First-principles data

Li5NbO5 (C2/c, monoclinic), neutral missing Nb atom, periodic cell with 44 atoms
functional: r²SCAN
calculated HOMO-LUMO gap: 0.690 eV

Ca2TeCl2 (P-3m1, trigonal)
functional: HSE
calculated minimum direct band gap: 4.054 eV

ordered AgGaS0.5Te1.5 (C2, monoclinic), neutral S-on-Te antisite (site 1 of 2), periodic cell with 32 atoms
functional: HSE
calculated largest Eg near the Fermi energy: 1.386 eV
calculated HOMO-LUMO gap: 1.386 eV

Ti3Co2Ni (C2/c)
functional: r²SCAN
formation energy per atom: -0.33 eV/atom

ScZrP2 (R-3m), (11-20) surface, 3.7 Å film
functional: GGA-PBEsol
remark: doubtful
electronic DOS in a window of about ±0.2 eV centered on the Fermi energy: 0.503 states/eV per atom

NiAs-type magnesium telluride (P63/mmc, hexagonal), Ta incorporated on the Mg sublattice, 1 out of 36
functional: r2SCAN+D3(BJ)-ATM
total magnetic moment per cell: 3 μB
max. atomic spin moment ms: 1.947 μB

VMo4 (C2/m, monoclinic), (010) slab, t_film = 8.7 Å
functional: GGA-PBEsol
E_surf: 3.14 J/m^2

Ta3W2C5 (Immm, orthorhombic)
functional: r²SCAN
volume per atom: 10.8 Å3/atom